- C$_{10}$H$_{4}$Br$_{2}$N$_{4}$S$_{4}$ (space group P2$_{1}$/c): r²SCAN+D3(BJ) shortest bond length from H to its first coordination sphere 1.079 Å, maximum distance from H to its first-shell neighbors 1.081 Å
- C7H5IO2 (space group P21), at 4.5 GPa: r²SCAN+D3(BJ) (remark: doubtful) shortest bond length from H to its first coordination sphere 1.018 Å